formula, symmetry, system, functional, remark, result
Ag2ZnSiTe4, I-4, -, HSE06, -, theoretical minimum direct energy gap 1.56 eV; theoretical band gap with SOC 1.34 eV; ρ 5.65 g/cm3; energy above the convex hull of competing phases -17 meV per atom
Na2Mg2Zr8Cd3N4, P3m1, -, r²SCAN, -, magnetization M 0.00 μB/atom
Y4Rh3Pt9, Pm-3m, -, r²SCAN, -, bulk modulus K 178 GPa
Pt3Sb2, Ibam, "neutral vacancy on the platinum sublattice, Pt-rich growth conditions", r²SCAN, -, energy of formation 0.82 eV
TiTaC2, I41/amd, -, revTPSS, -, enthalpy of formation -0.90 eV per atom
BaBeSi, P63/mmc, -, r²SCAN+rVV10, -, enthalpy of formation -0.24 eV per atom
Co2TeO6, P-31m, -, r²SCAN+U, -, enthalpy of formation -1.11 eV per atom
Zn12As7Te2, P1, -, r²SCAN, -, bulk modulus K 58 GPa
Fe4Co3Pt, R-3m, -, "r²SCAN, from the Fermi surface", -, average unscreened plasma frequency 6.37 eV
Ag2MgP2S6, C2/c, -, HSE06, -, theoretical band gap 3.56 eV
GdTiNbO6, Pnc2, -, HSE06, -, theoretical band gap 4.93 eV
BaBi4Te4, P-3m1, hydrogen interstitial, r²SCAN+rVV10, "in a cell of 27 atoms, may include the filling of a band", binding energy of an extra hydrogen atom to the host lattice -0.50 eV